Simulation summary

Mn4FePtNi4, (110)-cut slab, ~9 Å thick, indexed on the ordered crystal's axes, outermost Mn replaced by Pd
functional: HISS
remark: doubtful
spin polarisation near the Fermi level: 23.93 %

Mg13Mn in C2/m, (1 1 0)-oriented surface, slab thickness = 14.2 Å
functional: LDA
remark: not the ground state; doubtful
spin polarisation near the Fermi level: -19.03 %

Sc2MnGe2 in P4/mbm, (1 0 0)-oriented surface, slab thickness = 6.5 Å
functional: r2SCAN+rVV10
remark: not the ground state; doubtful
spin polarisation near the Fermi level: -9.67 %

PtFeO2 in R-3m, (11-20)-oriented surface, slab thickness = 6.9 Å
functional: r2SCAN
spin polarisation near the Fermi level: 18.81 %
maximum local spin moment: 3.934 μ_B

FePdP in P4/nmm, (100) surface, 7.2 Å film
functional: r2SCAN+rVV10
remark: doubtful
spin polarisation near the Fermi level: -34.52 %

MnCo5 in P4/mmm, (1 1 0)-oriented surface, slab thickness = 6.9 Å
functional: r2SCAN
spin polarisation near the Fermi level: -64.20 %
maximum local spin moment: 4.105 μ_B

L21 NbCo2Al
functional: HSE03
remark: doubtful
spin polarisation near the Fermi level: 32.56 %

VFe4Al3 in P4/mmm, substitutional Cd impurity at the Al site (Cd(Al)) (site 2 of 2), 1-in-12 replacement
functional: PBEsol
remark: doubtful: the average over energy may be far from the value at the Fermi level itself, and can even change the other way
spin polarisation near the Fermi level: -39.31 %

Mg6MnFeO8 in P4/mmm
functional: r2SCAN+rVV10
spin polarisation near the Fermi level: 99.99 %
maximum local spin moment: 4.267 μ_B

DyAl3, (111)-cut slab, about 7 Å thick, with lithium in place of the outermost dysprosium
functional: r2SCAN
remark: doubtful
spin polarisation near the Fermi level: -58.01 %

Mn7Fe in Fm-3m, neutral missing Fe atom (v(Fe)), supercell of 32 atoms
functional: PBEsol
remark: doubtful: the result may have an error that comes from the set-up or the analysis
spin polarisation near the Fermi level: 4.52 %
net magnetic moment of the simulation cell (spin only): 0.695 μ_B

CoNi2Cu2Al5 in P4mm, (110) surface, 8.2 Å film
functional: r2SCAN
remark: doubtful
spin polarisation near the Fermi level: 1.92 %

Fe3CoPtNi in P4mm, (110) surface, 5.6 Å film
functional: PBEsol
remark: doubtful
spin polarisation near the Fermi level: -50.57 %

MnAu12Ag3 in P4/mmm
functional: SCAN+rVV10
spin polarisation near the Fermi level: -6.52 %
maximum local spin moment: 4.270 μ_B

barium chromate(V) (Ba3Cr2O8) in R-3m, substitutional La impurity at the Ba site (La(Ba)) (6-fold site), 1-in-6 replacement
functional: PBEsol
spin polarisation near the Fermi level: 99.20 %
net magnetic moment of the simulation cell (spin only): 5 μ_B
maximum local spin moment: 1.127 μ_B

hexagonal dichromium nitride, substitutional Mn impurity at the Cr site (Mn(Cr)), 1-in-18 replacement
functional: r2SCAN+rVV10
remark: doubtful
spin polarisation near the Fermi level: 3.03 %
maximum local spin moment: 3.111 μ_B

Co4NiCu2 in R3m, (11-20) surface, 3.7 Å film
functional: r2SCAN+rVV10
remark: doubtful
spin polarisation near the Fermi level: -61.06 %

MnAu2Ag6 in C2/m
functional: HSE06
remark: doubtful
spin polarisation near the Fermi level: -9.86 %

Fe3Ge in Fm-3m, (110) surface, 6.0 Å film
functional: HSE06
remark: doubtful
spin polarisation near the Fermi level: -22.00 %

MnFe2Al in Fm-3m, substitutional Zn impurity at the Mn site (Zn(Mn)), 1-in-8 replacement
functional: PBEsol
remark: not the ground state; doubtful: two programs disagree under PBEsol
spin polarisation near the Fermi level: 55.87 %
net magnetic moment of the simulation cell (spin only): 11.95 μ_B

OsO2Cl2, substitutional I impurity at the Cl site (I(Cl)) in a sheet, 1-in-8 replacement
functional: r2SCAN
spin polarisation near the Fermi level: -6.96 %

CoAuAgSn2 in P3m1, (11-20)-oriented surface, slab thickness = 4.3 Å
functional: HSE03
remark: doubtful
spin polarisation near the Fermi level: 4.31 %

Ca2Ru2O7 in Fd-3m, substitutional Re impurity at the Ru site (Re(Ru)), 1-in-8 replacement
functional: HSE06
spin polarisation near the Fermi level: 20.21 %
maximum local spin moment: 1.757 μ_B

Zr2CrN3 in Immm, (0 1 0)-oriented surface, slab thickness = 9.0 Å
functional: r2SCAN
remark: doubtful
spin polarisation near the Fermi level: -10.51 %

Co2Ni3Cu2 in Cm
functional: HSE06
remark: doubtful: the run may have ended in a false, metastable or unconverged electronic or spin state
spin polarisation near the Fermi level: -32.42 %

Ti2Pd2In, (100)-cut slab, ~11 Å thick, indexed on the ordered crystal's axes, outermost Pd replaced by Cu
functional: PBEsol
spin polarisation near the Fermi level: 2.37 %
maximum local spin moment: 0.814 μ_B

EuAu2Ge2 in I4/mmm, (1 0 0)-oriented surface, slab thickness = 8.8 Å
functional: HISS
spin polarisation near the Fermi level: 0.09 %
maximum local spin moment: 6.997 μ_B

Co2FeAl in Fm-3m, substitutional Ag impurity at the Co site (Ag(Co)), doped with 12.5% silver
functional: HSE06
remark: doubtful
spin polarisation near the Fermi level: 24.48 %

Ni5Cu7 in P3m1, substitutional Pd impurity at the Cu site (Pd(Cu)) (site 1 of 7), doped with 4.76% palladium
functional: PBEsol
remark: doubtful
spin polarisation near the Fermi level: -37.69 %
net magnetic moment of the simulation cell (spin only): 6.377 μ_B

SrMoF6 in R-3, substitutional Bi impurity at the Mo site (Bi(Mo)), 1-in-4 replacement
functional: r2SCAN
spin polarisation near the Fermi level: 99.95 %
net magnetic moment of the simulation cell (spin only): 5 μ_B
maximum local spin moment: 1.050 μ_B

EuLaI4 in C2/c
functional: HSE06
spin polarisation near the Fermi level: 18.91 %
maximum local spin moment: 6.994 μ_B

Ba2Cu2CoO2S2 in I4/mmm, neutral Cu vacancy, 36-atom cell
functional: r2SCAN
remark: doubtful
spin polarisation near the Fermi level: 1.37 %